Calculated properties

| formula | space group | case | theory | remark | result |
|---|---|---|---|---|---|
| Ti2VTa2C5 | R-3m | (0001) biaxial strain, ε = -1.5% | MS2 | - | density of electronic states g(E) within roughly 0.2 eV on either side of the Fermi level 0.309 states/eV per atom |
| Ta2MoRu3Si3 | Amm2 | - | GGA-PBE | - | density of electronic states g(E) within roughly 0.2 eV on either side of the Fermi level 0.676 states/eV per atom |
| GaAlSb2 | Cm | [100], [010] shear strain component = +3.38% | rSCAN | - | density of electronic states g(E) within roughly 0.2 eV on either side of the Fermi level 0.368 states/eV per atom; avg. Fermi velocity vF 9.587 10⁵ m/s |
| GdAg3B | Pm-3m | constrained to the GdRh3B lattice | revPBE | doubtful | density of electronic states g(E) within roughly 0.2 eV on either side of the Fermi level 0.352 states/eV per atom; spin polarization near EF 32.11 % |